DFT results

Within r2SCAN, hexagonal KV3O6(SeO3)(TeO3) in P63 is found to have a largest transverse piezoelectric stress coefficient e31,f of a film clamped in plane of 0.21 C/m2 and a maximum piezoelectric energy-harvesting FOM (e31,f)²/(ε_0ε_r) of 0.5 GPa.
Within HSE06, monoclinic Y3InSb4O16 in P2/c is found to have a net magnetic moment μ of 0.0 Bohr magnetons per atom.
Within PBE with spin-orbit coupling, by independent particles and with the shift to HSE06's gap, at long wavelengths, tetragonal CsRbPb2Br6 in I-42m (gap: HSE06, wavelength: 589, thickness: 500) is found to have an index of refraction n(λ → ∞) at the independent-particle level with spin-orbit effects of 2.19 and a static-limit birefringence Δn(0) at the independent-particle level (SOC included) of 0.108.
Within r2SCAN+rVV10, TlGeBrF2 in P21/m is found to have a theoretical density of 5.60 g/cm³, an energy above the lowest-energy combination of other phases of 61 meV/atom and a cohesive energy per atom of 3.62 eV atom⁻¹.
Within PBE, cubic CaAuIn in F-43m (wavelength: 633, thickness: 10) is found to have a lowest of the three principal plasma energies of 4.90 eV, a 633 nm reflectivity of 63 %, a localised surface plasmon Q factor (−ε1/ε2) for 633 nm light of 0.79, a CIELAB lightness of 80, a redness (a*) of 2 and a color coordinate b* of 13.
Within r2SCAN, cubic PdSbAs in P213 is found to have a transport spin polarisation Pt (negative for minority spin) of 0.0 %.
CuAu-type NaBi was studied in vdW-DF-cx, where its volume equals 28 A^3/atom.
Within r2SCAN+rVV10, triclinic Rb2I6BrCl in P-1 is found to have a theoretical density of 4.08 g/cm³ and a cohesive energy per atom of 2.10 eV atom⁻¹.